Calculated properties

When the (101) surface of Ti2Pt (I4/mmm) is calculated with r2SCAN meta-GGA, the work function φ is 3.15 eV. When ScGa3N4 (#8) is calculated with HSE06 with independent particles, at long wavelengths, the HSE06 independent-particle birefringence in the long-wavelength limit is 0.021 and the static refractive index (HSE06, independent-particle approximation) is 2.24. We ran r2SCAN meta-GGA on ZnGa2SiAs4 (I-42m) and found that its mass per unit volume is 5.00 g/cm³, its energy relative to competing phases is 1 meV per atom and its atomisation energy per atom is 3.28 eV atom⁻¹. When Pr3ScO6 (#148) is calculated with HSE06 hybrid DFT (remark: 4f levels left out), the computed direct gap Eg^dir is 5.81 eV and the computed band gap including spin-orbit coupling is 5.70 eV. We ran r²SCAN+rVV10 on defect chalcopyrite HgGa2Te4 (I-4) and found that its mean atomic volume is 31.8 Å³/atom. We ran r2SCAN meta-GGA on ZrTi3N4 (Cmmm) and found that its reflectivity difference ΔR between polarisations at λ = 555 nm is 1 points. When Ag2Ga2TeS3 (#5) is calculated with perturbation theory (r²SCAN), the ε_inf specified in the AMSET settings is 7.1. When the (110) surface of PtInGe (F-43m) is calculated with r2SCAN meta-GGA, the work function φ is 4.57 eV. We ran r2SCAN meta-GGA on Sc4SeS3 (Cmmm) and found that its phonon-limited resistivity along the most conductive direction at room temperature is 34.10 μΩ cm. We ran r2SCAN meta-GGA on La2Pd5Ga3 (#72) and found that its net magnetic moment μ is 0.00 Bohr magnetons per atom. When BaPdGe2 (#59) is calculated with r²SCAN+rVV10, the computed band-gap energy is 0.00 eV. We ran an optimally tuned hybrid (PBE-based) on chalcopyrite BeSnAs2 and found that its tuned amount of Fock exchange in the short range is 24.2 % and its spread of the Wannier function used for tuning is 6.94 Å².